We ran GW (G₀W₀@PBE) on CsTiO6Br (P312) (with the lattice vectors of CsTiO6I) and found that its calculated bandgap is 2.6 eV.
We ran DFT (LDA) on VPtGa (P63/mmc) (remark: not the ground state; doubtful) and found that its calculated bandgap is 0.0 eV.